First-principles data

an optimally tuned hybrid with spin-orbit coupling run on tetragonal CaWO₄ finished: theoretical band gap = 6.57 eV
phonons alone in r2SCAN, at 300 K run on Ti₂AlSi₃ in Amm2, no. 38 finished: electron mean free path λ (300 K) = 11.7 nm, phonon-limited electrical resistivity at 300 K = 20.82 μΩ cm
r²SCAN run on Li₃Zn₂F₇ in Cmc2₁, no. 36 finished: net spin moment = 0.00 μB per atom
r2SCAN+rVV10 run on YIn2Sn in P4/mmm finished: compression modulus = 65 GPa
r2SCAN+rVV10 run on YBiSe₃ in R3m, no. 160 finished: mean atomic volume = 28.6 Å3/atom
Boltzmann equation in the hybrid HSE06, with Ca's mass set to 300 run on Ca₂Ni₃O₈ in C2/m, no. 12, temperature: 300, mass of: Ca, mass: 300.0 finished: direction-averaged lattice thermal conductivity κ_lat at 300 K from the HSE06 phonon BTE with one element's atomic mass altered = 12.08 W m-1 K-1, lattice thermal conductivity along the most conductive direction at 300 K from the Boltzmann transport equation (HSE06, atomic mass of one element changed) = 14.40 W m-1 K-1, phonon thermal conductivity κ_ph in the lowest-κ direction at 300 K, from the Boltzmann equation with the HSE06 hybrid functional and a modified mass for one element = 9.67 W m-1 K-1, HSE06 BTE anisotropy factor of κ_lat (max/min over directions) at T = 300 K with the mass of one atomic species changed = 1.49, average κ_L without isotope scattering at 300 K (HSE06 BTE, one element's mass modified) = 12.60 W m-1 K-1, mean frequency-normalised phonon broadening at 300 K from HSE06 Boltzmann transport with one element's atomic mass artificially changed = 0.76 %
HSE run on RbCu₂TaTe₄ in Ama2, no. 40 finished: theoretical band gap = 1.78 eV
AMSET without the carriers' screening of phonons (r2SCAN's bands fitted to HSE06's, with spin-orbit coupling) run on Mg₅ZnO₆ in C2/m, no. 12 finished: μ_e (AMSET, 900 K) = 11 cm²/Vs, AMSET power factor at 900 K and optimal electron doping = 2.0 μW/(cm K²), Seebeck coefficient calculated with AMSET at 900 K and an electron concentration of 10¹⁹ cm⁻³ = -276 μV/K, ZT at optimal n-type doping (T = 900 K, assumed κ_L) = 0.15, AMSET electron mobility along the second-best axis at 900 K = 11 cm²/Vs, Fröhlich scattering rate for electrons in the pristine material at 900 K = 409.5 per ps
HSE run on rhombohedral BiAlO3 in R3c finished: theoretical band gap = 4.07 eV
r2SCAN+rVV10 run on Al₂SnCl₈ in C2/c, no. 15, (1 0 0) surface plane finished: ionization potential (IP) = 7.78 eV
HSE06+D3 run on Ti(NO₃)₄ in P2₁/c, no. 14 finished: net spin moment = 0.00 μB per atom
AMSET (on r2SCAN's bands) run on Ag₄Bi₂O₅ in Pnna, no. 52 finished: μ_n (photodiode) = 6.1 cm²/Vs, hole mobility in the photodiode = 2.6 cm²/Vs
r²SCAN run on Y₂Sc₂O in P4/mmm, no. 123 finished: G = 46 GPa, elastic modulus (E) = 113 GPa
r2SCAN+rVV10 run on wurtzite CdSe in P63mc finished: ρ = 5.59 g/cm³, E_hull (compound itself excluded from the hull) = -379 meV per atom, cohesion energy = 2.73 eV atom⁻¹ [measured: density 5.66 g/cm³ (cadmoselite, wurtzite type, X-ray density), cohesive energy 2.46 eV per atom (Born-Haber cycle)]
Boltzmann equation in r2SCAN+U run on CrVMoO₇ in P1̄, no. 2 (remark: without scattering by spins) finished: ratio of maximum to minimum directional lattice thermal conductivity at 300 K from the Boltzmann transport equation with r2SCAN+U = 1.50, r2SCAN+U BTE phonon thermal conductivity κ_ph in the direction of poorest heat conduction at 300 K = 1.97 W m-1 K-1, r2SCAN+U BTE lattice thermal conductivity κ_lat at 300 K, averaged over x, y and z = 2.37 W m-1 K-1, average lattice thermal conductivity at 300 K for a grain size of 20 nm (r2SCAN+U) = 1.72 W m-1 K-1
r²SCAN run on Ga₄GeSb₂Se in I4̄, no. 82 finished: high-frequency dielectric constant = 14.34, lowest optical phonon frequency at Γ = 63 cm-1, highest zone-centre vibrational frequency including the LO shift = 275 cm-1, 1/ε_∞ − 1/ε_0 = 0.01064
r2SCAN+rVV10 run on Ga₃Te in R3̄m, no. 166, (101̄1) surface plane finished: surface energy = 0.58 J/m²
Boltzmann transport with scattering in proportion to the density of states (r2SCAN's bands fitted to HSE06's, with spin-orbit coupling) run on Mg5CdS6 in C2/m finished: Seebeck coefficient at 600 K and an electron concentration of 10²¹ cm⁻³ with a scattering rate proportional to the density of states = -14 μV/K, Seebeck coefficient α with DOS-proportional scattering at a p-type doping level of 10²¹ cm⁻³ and 600 K = 3 μV/K
r2SCAN+rVV10 run on InO in I4/mmm, no. 139 finished: G = 26 GPa, elastic modulus (E) = 70 GPa
HSE run on Tl2CeCu2Se4 in C2/m finished: net spin moment = 0.00 μB per atom
r2SCAN+rVV10 run on AgCd₂AlTe₄ in I4̄2m, no. 121 finished: ρ = 5.58 g/cm³, E_hull (compound itself excluded from the hull) = 1 meV per atom, cohesion energy = 2.91 eV atom⁻¹
RPBE run on TiNi₄P₂ in P4₂/mnm, no. 136, compare: elements finished: GGA-RPBE atomic volume = 12.12 Å3/atom, RPBE enthalpy of formation ΔH_f at 0 K = -0.656 eV atom⁻¹, largest atomic magnetic moment calculated with the RPBE functional = 0.00 μ_B
GGA-PBEsol run on Ti₂VPd in P4/mmm, no. 123 finished: theoretical band gap = 0.00 eV
r2SCAN+rVV10 run on Rb2AgAs in Cmcm finished: net spin moment = 0.00 μB per atom